Crystal; Space group; Functional; Bulk modulus [GPa]
cubic GaTi₆Zn; Pm-3; HSE06; 121
Mn2Al2Ge; P-3m1; MACE-MPA-0 (machine-learned potential); 101